Computed values

Compound, Symmetry, Case, Theory, Result
Zr3TaS8, R-3m, "neutral C interstitial, 24-atom cell, from the pure elements", rVV10, formation energy E_f 2.2 eV
CdGa4Bi4S, "Cm, #8", "Hg incorporated on the Ga sublattice (Hg_Ga) (site 4 of 4), 1 of 12 replaced", GGA-PBEsol, "lattice parameter a 7.651 Å; unit cell dimension b 4.425 Å; unit-cell edge length c 18.25 Å; ⟨d_NN⟩ (dopant site, 4-fold coordination) 2.815 Å; relative change in volume per atom 0.718 %"
La4PoTe3, "Pm-3m, #221", "neutral Po-site vacancy (V_Po), 32 atoms per supercell", GGA-PBEsol, average DOS within approximately ±0.4 eV of the Fermi level 0.749 states/eV per atom
L12 TiAl3, "Pm-3m, #221", "W incorporated on the Ti sublattice (W_Ti), W doping level: 25%", HISS, average DOS within approximately ±0.4 eV of the Fermi level 0.457 states/eV per atom